First-principles data

the reaction AlH(N(CH3)3)* → AlH* + N(CH3)3* on Al-terminated θ-CuAl2(001) was studied in r2SCAN+rVV10//rev-vdW-DF2 (remark: the same calculation in rev-vdW-DF2 missed its lab check), where its activation energy from the adsorbed reactant equals 0.67 eV.
aqueous peracetic acid oxidation of the Ge-Si bond in a Ge(OSiH3)(SiH3)2-SiH3 cluster representing SiGe with a native oxide layer (3 further explicit waters, etchant at 1 mol/L, an alternative to the lowest path found, one-step oxidation) was studied in LC-ωPBE-D3(BJ)/SMD//B3LYP-D4 (remark: this method missed its lab check; ωB97M-V's barriers for Ge and SiGe are far above those from measured etch rates), where its maximum Gibbs energy rise from the reactants or any minimum to a later transition state at 25 °C equals 114.9 kJ/mol.
Within r²SCAN, an O atom (bonded to 1 Ga and 3 Zn; 2.83 Å from the defect) at interstitial H (charge -1; as H on metal; nearest metals Ga at 1.6 Å, Ga at 2.3 Å, Zn at 2.6 Å, Zn at 3.1 Å and Zn at 3.3 Å) in amorphous In-Ga-Zn oxide (In:Ga:Zn = 1:3:6) (remark: not checked against measurements; a learned potential made the glass; usually not the lowest form at this charge; without the cell's charged background, about 0.2 eV higher per unit of positive charge; with the core hole its sign may differ) is found to have an initial-state O 1s binding energy relative to the average for oxygen in the defect-free film of -0.22 eV and an initial-state O 1s core-level binding energy shift relative to the same atom in the defect-free structure of -0.14 eV.
the reaction Co(cyclo[CCHCHCHCH])(Cp)* → Co(Cp)* + cyclo[CCHCHCHCH]* on Al/Co-terminated CoAl(110) was studied in optB88-vdW//rev-vdW-DF2 (remark: the same calculation in rev-vdW-DF2 missed its lab check; the program warned about an electronic state), where its activation energy from the adsorbed reactant equals 0.83 eV.